Compound & Symmetry & System & Functional & Remark & Result & measured \\
\hline
AuAgIn (110) & No. 216 & 11.3 Å thick film & GGA-PBEsol & - & mean density of states in a window of roughly ±0.2 eV centred on E$_F$ 0.396 states/eV per atom & - \\
IrMoO5 & Amm2 & (010) surface, 3.9 Å film & r²SCAN & - & calculated E$_{gap}$ 0.00 eV & - \\
ScLuAl$_2$O$_6$ & No. 164 & Cl-on-O substitution (ClO) (site 1 of 3), on 1 of 18 sublattice sites & GGA-PBE & - & substitutional energy 5.60 eV & - \\
Li$_4$GeO$_4$ & No. 63 & Sb-on-Ge substitution (SbGe), on 1 of 4 sublattice sites & GGA-PBEsol & - & net spin magnetization integrated over the cell 1 Bohr magnetons; max. atomic spin moment m$_s$ 0.200 Bohr magnetons & - \\
CaGa$_2$As$_2$ (11$\bar{2}$0) & No. 166 & 6.1 Å thick film & r²SCAN & doubtful: it includes the strain energy of another functional's geometry & surface energy σ 0.87 J m⁻² & - \\
Sr2H2ClBr & P4mm & - & HSE06@PBE & - & calculated largest energy gap near the Fermi level 5.035 eV; calculated occupied-unoccupied gap 5.035 eV & - \\
YCdInO$_4$ & No. 160 & neutral In vacancy (VIn), 28-atom cell, μ$_i$ = μ$_i$(pure element) & GGA-PBE & doubtful: it includes the strain energy of another functional's geometry & ΔE$_f$ 7.92 eV & - \\
Mg$_2$SO (110) & No. 123 & 19.4 Å thick film & LAK & doubtful: it includes the strain energy of another functional's geometry & surface energy σ -0.15 J m⁻² & - \\
GeSc$_2$Se$_2$Te$_2$ (100) & No. 44 & 5.6 Å thick film & DFT-LDA & - & surface energy σ 0.30 J m⁻² & - \\
Be$_4$ReGa & No. 216 & Cd-on-Ga substitution (CdGa), on 1 of 4 sublattice sites & GGA-PBEsol & doubtful & substitutional energy 1.37 eV & - \\
Pd$_2$Si & No. 139 & Cd-on-Pd substitution (CdPd), +1.5% biaxial strain in the (001) plane, 1/16 doping & GGA-PBEsol & - & mean density of states in a window of roughly ±0.4 eV centred on E$_F$ 0.475 states/eV per atom & - \\
Ti$_2$OS$_2$ (11$\bar{2}$0) & No. 187 & 8.4 Å thick film & SevenNet-l3i5 (machine-learned potential) & - & surface energy σ 1.07 J m⁻² & - \\
Co$_2$C (001) & No. 58 & 4.2 Å thick film & GGA-PBE & - & mean density of states in a window of roughly ±0.2 eV centred on E$_F$ 1.744 states/eV per atom & - \\
Pb2Cd2SeS3 & I4/mmm & - & MACE-MPA-0 (machine-learned potential) & - & Hill-averaged shear modulus G$_H$ 24.56 GPa; E$_{Hill}$ 63.55 GPa; highest zone-center phonon frequency of the computed cell 217.7 cm⁻¹; Poisson's ratio (Voigt–Reuss–Hill average) 0.294; polycrystalline P-wave velocity 3.516 km s⁻¹; transverse elastic wave velocity in the polycrystal 1.899 km s⁻¹ & - \\
wurtzite ZnS (10$\bar{1}$0) & No. 186 & 13.1 Å thick film & GGA-PBE & - & calculated direct band gap 2.316 eV & bulk ZnS (2H, P63mc): band gap 3.91 eV (2 K, gap at Gamma) \\
ScInN2 & Pmn21 & O substituting for N (next to 1 In and 3 Sc), 1 in 16 & GGA-PBEsol & - & substitutional energy -2.47 eV & - \\
MoAl$_5$ & No. 182 & Zn-on-Al substitution (ZnAl) (site 1 of 3), on 1 of 30 sublattice sites & GGA-PBEsol & - & mean density of states in a window of roughly ±0.4 eV centred on E$_F$ 0.211 states/eV per atom & - \\
w-InN (10$\bar{1}$0) & - & 12.4 Å thick film & HSEsol & - & calculated direct band gap 0.853 eV & bulk InN (P63mc): band gap 0.7 eV (approximate) \\
Rb$_3$Bi (0001) & No. 194 & 17.4 Å thick film & DFT-LDA & - & mean density of states in a window of roughly ±0.2 eV centred on E$_F$ 0.157 states/eV per atom & - \\
LaYO3 & P-3m1 & - & GGA-PBEsol & - & calculated largest energy gap near the Fermi level 3.877 eV; calculated occupied-unoccupied gap 3.877 eV & - \\
Fe (001) & No. 225 & 8.5 Å thick film & GGA-PBE & doubtful & mean density of states in a window of roughly ±0.2 eV centred on E$_F$ 2.244 states/eV per atom & - \\
GaAlPSb (11$\bar{2}$0) & No. 160 & 6.2 Å thick film & GGA-PBEsol & doubtful & mean density of states in a window of roughly ±0.2 eV centred on E$_F$ 0.123 states/eV per atom & - \\
PtPd2Hg & C2/m & (010) surface, 4.4 Å film & GGA-PBE & - & mean density of states in a window of roughly ±0.2 eV centred on E$_F$ 1.399 states/eV per atom & - \\
MnBiSbTe$_4$ & No. 160 & free-standing 2D crystal, 1L nanosheet & SCAN & - & valence band maximum below the vacuum level 4.65 eV & - \\
layered LiTiO$_2$ (11$\bar{2}$0) & - & 8.6 Å thick film & GGA-PBE & - & vacuum work function 2.86 eV & - \\
ScNbO$_4$ (100) & No. 31 & 10.2 Å thick film & GGA-PBEsol & - & valence band maximum below the vacuum level 6.93 eV & - \\
RuNi & - & (100) slab, approximately 8 Å thick, {111} in cubic notation & GGA-PBEsol & - & vacuum work function 5.14 eV & - \\
Ta$_2$C & - & (10$\bar{1}$0) slab, ≈8 Å thick, Ta → Nb substitution at the outermost Ta sites & r²SCAN & - & mean density of states in a window of roughly ±0.2 eV centred on E$_F$ 0.649 states/eV per atom & - \\
RuCoSi2 & P4/mmm & - & MACE-MPA-0 (machine-learned potential) & without LO-TO splitting & top zone-centre optical mode 391 cm⁻¹ & - \\
LaY3Al4O12 & Im-3m & - & GGA-PBE & - & directionally averaged hole effective mass (harmonic mean) 0.783 m_e & - \\
GeSi$_2$N$_4$ (010) & No. 11 & 7.4 Å thick film & GGA-PBEsol & - & surface energy σ 2.63 J m⁻² & - \\
CdSe & - & (10-10) film, about 11 Å thick, with S for the outermost Se & HSE & - & calculated direct band gap 2.238 eV & - \\